Simulation summary

DFT-r2SCAN predicts that the (O<sub>N</sub> + P<sub>Si</sub>) complex in β-Si<sub>3</sub>N<sub>4</sub> (Cs-symmetric defect, net charge 0) has a mean O–Si distance (defect O to 2 Si neighbours) of 1.639 Å and a total spin magnetic moment of 0 μ_B.
DFT-r2SCAN gives Ge on Si's site next to interstitial O in diamond cubic Si (Fd-3m) (charge 0, C1 but nearly Cs symmetry) an O–Si separation averaged over 2 neighbours of the defect's oxygen atom (64-site supercell, single-k-point sampling) of 1.615 Å and a total spin magnetic moment of 0 μ_B.
HSE06 at r2SCAN's lattice gives the (N<sub>C</sub> + O<sub>i</sub>) complex in 4H-SiC (polytype 4H, total charge Q = -1, local symmetry Cs) (remark: further local modes may be missing) a mean O–Si distance (defect O to 2 Si neighbours) of 1.681 Å and a mean N–Si distance (defect N to 2 Si neighbours) of 1.773 Å.